DFT (r2SCAN) run on LaMgRu (P-62m, hexagonal) finished: E_form = -0.16 eV per atom
r2SCAN+U run on Mn4(PO4)3 (P-1, triclinic) finished: E_form = -2.37 eV per atom
DFT (r2SCAN) run on VFe4 (I4/m, tetragonal) finished: E_form = -0.09 eV per atom
DFT (r2SCAN) run on HfIrZnAl (F-43m, cubic) finished: E_form = -0.71 eV per atom
DFT (r2SCAN) run on Co3Ge2 (P-6m2, hexagonal) finished: E_form = 0.02 eV per atom
DFT (r2SCAN) run on Ca7IrN6 (Ibam, orthorhombic) finished: E_form = -0.79 eV per atom
r2SCAN+rVV10 run on Rb2MgPaSe4 (P2/m, monoclinic) finished: E_form = -1.57 eV per atom
r2SCAN+U+rVV10 run on AgMn5Br12 (C2/m, monoclinic) finished: E_form = -1.09 eV per atom